Crystal, Space group, Case, Functional, Result
rhombohedral Ga₄C₃, R-3m, cell parameters taken from Al₄C₃, DFT-r2SCAN, lowest q = 0 optical phonon frequency ν_opt (minus sign if imaginary) 96.60 cm-1
CsLiCdS2, P3m1, -, MS1, formation energy per atom -1.09 eV/atom
rhombohedral Be₃Zn₂Se₅, R3m, -, r²SCAN+rVV10, electron effective mass m* 0.37 mₑ
monoclinic Ga₃TeSe₂, Cm, +0.5% equibiaxial strain in (001), r²SCAN+D3(BJ), lattice parameter a 16.68 Å; b-axis length 3.891 Å; c-axis lattice parameter 12.36 Å; density ρ 5.096 g/cc; mean NN distance 2.473 Å; shortest Te–neighbor distance in the first coordination shell 2.629 Å
hexagonal ordered Hf₁.₅Zr₀.₅NbN₃, P-6m2, -, MACE-MPA-0 (machine-learned potential), G_Hill 160.5 GPa; polycrystalline Young's modulus (Hill) 408.2 GPa; elastic stiffness c11 521.0 GPa; elastic stiffness c12 175.5 GPa; elastic stiffness c13 187.6 GPa; elastic stiffness c33 536.5 GPa
Fe2BiNbO6, R3, -, r²SCAN+rVV10, total magnetic moment per atom 0.80 Bohr magnetons per atom
rhombohedral Mg₃Ga₂O₆, R3m, -, AK13, electron effective mass m* 0.42 mₑ
orthorhombic Y₂ZrNiCu₂Al₃, Amm2, -, HSE12s, mean atomic volume 18.1 A^3/atom